First-principles data

HSE06 ΔSCF on r2SCAN+rVV10 geometries predicts that a surface Hf atom (bonded to 6 O, and to O of the adsorbate; 3.2 Å below the adsorbate-free surface's top heavy atom) beside intact adsorbed acetylacetone (enol) on HfO₂ (amorphous, 6.7 surface OH per nm²) (adsorption density 0.84 nm⁻²) (remark: its lab check passed, but had no case like this; one small patch, and a learned potential made the glass; its calibration, in a metal, may not carry over; less sure for a transition metal in a compound) has a core-level Hf 4f7/2 binding energy (from the vacuum level of the adsorbate-free surface, calibrated to one measured line) of 20.84 eV.